| crystal | symmetry | case | theory | remark | result | lab value |
|---|---|---|---|---|---|---|
| V3Si | P42/mmc | under +1.5% of biaxial strain in the (001) plane | DFT-LDA | doubtful | density of states within about 0.4 eV of the Fermi energy 1.101 states/eV per atom | - |
| L12 Pt₃Pd | - | - | DFT-LDA | - | E_f 0.0 eV/atom | - |
| MoWS₂Te₂ | Pm, #6 | - | PBE+D3(BJ) | - | average layer spacing d_avg 6.401 angstrom | - |
| Fe₂MgO₃ | I4/mmm, #139 | (001) slab, film thickness 19.3 Å | GGA-PBEsol | - | average distance from each atom to its closest neighbor 2.082 angstrom; z_max − z_min of the slab's atomic positions 17.33 angstrom; minimum distance between any two atoms 2.064 angstrom | - |
| diamond-cubic germanium | - | (111) slab, 16.4 Å film with H-terminated surfaces | GGA-PBEsol | - | γ (relative to bulk and molecular H₂) 0.315 J m-2 | - |
| MoWS₂Se₂ | Cm, #8 | freestanding sheet, 2-layer-thick film | GGA-PBEsol | doubtful | me* 1.30 m0 | - |
| CrNbC | P4/nmm, #129 | - | SevenNet-l3i5 (machine-learned potential) | - | E_f -0.3 eV/atom | - |
| CaF2-type nickel disilicide | - | (110) slab, film thickness 17.3 Å | revPBE | doubtful: it includes the strain energy of another functional's geometry | E_surf 1.0 J m-2 | - |
| Ge₃Si₃N₈ | R-3m, #166 | - | GGA-PBEsol | - | E_f -0.7 eV/atom | - |
| Mo₂W | Fmmm, #69 | - | GGA-PBE | - | density of states within about 0.2 eV of the Fermi energy 0.543 states/eV per atom; average vF 7.820 10⁵ m/s | - |
| LuF3 | P-3m1 | Cd substituting for Lu, under +1.2% of biaxial strain in the (0001) plane, 1 in 9 | GGA-PBE | doubtful | net spin magnetisation per cell 1 Bohr magnetons | - |
| B82-AlZr₂ | - | - | GGA-PBEsol | - | lattice constant a 4.856 angstrom; c 5.853 angstrom; crystal density 5.819 g/cm^3; average distance from each atom to its closest neighbor 2.845 angstrom; minimum distance between any two atoms 2.804 angstrom | a = 4.894, c = 5.928 Å (hexagonal); AlZr2 (phase not stated): density 5.654 g/cm³ (X-ray density) |
| PdTiGe | P-62m, #189 | antimony replacing germanium (Sb_Ge) (next to 6 Pd and 3 Ti), on 1 of 9 sublattice sites | GGA-PBEsol | - | density of states within about 0.4 eV of the Fermi energy 0.607 states/eV per atom | - |
| W₃TaS₈ | Cm, #8 | freestanding sheet, 2-layer-thick film | optB86b-vdW | - | work function Φ 5.9 eV | - |
| MoGeSi | I4mm | (110) surface, 6.8 Å film | DFT-LDA | - | E_surf 2.2 J m-2 | - |
| MoAs (molybdenum monoarsenide) | P6₃/mmc, #194 | (11-20) slab, film thickness 5.0 Å | GGA-PBEsol | - | average distance from each atom to its closest neighbor 2.449 angstrom; z_max − z_min of the slab's atomic positions 3.962 angstrom; minimum distance between any two atoms 2.342 angstrom | - |
| Mo₄S₃Se₅ | Pm, #6 | arsenic replacing selenium (As_Se) (site 2 of 5), with 10% arsenic | PBE+D3(BJ) | - | lattice constant a 5.600 angstrom; unit-cell edge length b 3.236 angstrom; c 12.31 angstrom; mean dopant-site bond length (CN = 3) 2.532 angstrom; per-atom volume change ΔV/V0 -1.368 % | - |
| orthorhombic tridymite (silica) | C222₁, #20 | (110) slab, film thickness 13.1 Å | GGA-PBEsol | - | calculated band-gap energy 1.6 eV | bulk SiO2 (phase not stated): band gap 9.0 eV (300 K) |
| SnCu₃ | P6₃/mmc, #194 | (0001) slab, film thickness 6.5 Å | PBE+D3 | - | work function Φ 4.6 eV | - |
| W₂SSe₃ | C2/m, #12 | freestanding sheet, 1 layer thick | r2SCAN+D3(BJ) | - | me* 0.34 m0 | - |
| Sr₂H₃I | P-3m1, #164 | (11-20) slab, film thickness 4.2 Å | DFT-LDA | - | calculated band-gap energy 2.9 eV | - |
| SbSeI | Pnma | Te substituting for I, 1 in 8 | r2SCAN+D4 | - | net spin magnetisation per cell 1 Bohr magnetons; maximum local spin moment 0.393 Bohr magnetons | - |
| Ge₂Si₃ | R3m, #160 | neutral silicon-on-germanium antisite (Si_Ge) (next to 4 Ge), Si-rich environment, 40 atoms per supercell | SevenNet-l3i5 (machine-learned potential) | - | defect formation energy 0.0 eV | - |
| Mo₂WTaSe₈ | Pmm2, #25 | neutral molybdenum vacancy defect (v_Mo) (site 2 of 2), 24 atoms/cell | DFT-LDA | - | density of states within about 0.4 eV of the Fermi energy 0.615 states/eV per atom | - |
| LiBiO3 | R-3c | - | GGA-PBE | - | calculated band-gap energy 0.8 eV | LiBiO3 (Pccn): optical gap 1.7 eV (diffuse reflectance) |
| ScGaN2 | R-3m | Pb substituting for Ga, 1 in 7 | GGA-PBE | - | calculated maximum gap around the Fermi energy 1.294 eV; calculated energy gap between occupied and unoccupied states 0.131 eV | - |
| MoTaSe₄ | - | bismuth replacing tantalum (Bi_Ta) in a sheet, with 16.7% bismuth | RPBE | - | density of states within about 0.4 eV of the Fermi energy 0.417 states/eV per atom | - |
| Ga₃Al₃AsP₅ | Cm, #8 | - | GFN1-xTB (tight binding) | - | bulk modulus 65 GPa | - |
| BN (boron nitride) | Fmm2, #42 | freestanding sheet, 4-layer-thick film | GGA-PBE | - | EA 2.0 eV | BN (cubic, F-43m): electron affinity -0.3 eV |
| LiF (lithium fluoride) | Fm-3m, #225 | - | r²SCAN | - | ⟨ε∞⟩ 1.993; directionally averaged long-wavelength refractive index 1.412; refractive index difference ne − no 0.000 | electronic permittivity 1.92 (rocksalt, long-wavelength electronic), refractive index 1.392 (at 632.8 nm) |
| NaLiGaH2 | - | (110) film, about 8 Å thick (on the ordered crystal's own axes) | rev-vdW-DF2 | doubtful | density of states within about 0.2 eV of the Fermi energy 0.096 states/eV per atom | - |
| TaLaBa₂O₆ | R-3, #148 | neutral oxygen vacancy defect (v_O), 40-atom cell, chemical potentials of the pure elements | GGA-PBEsol | - | defect formation energy 6.4 eV | - |